DFT results

Compound; Symmetry; System; Functional; Lowest optical phonon at the zone centre (negative if imaginary) [cm⁻¹]
GaCu₂BS₄; No. 82; +3% uniaxial strain along [100]; DFT-HSE06; 78.73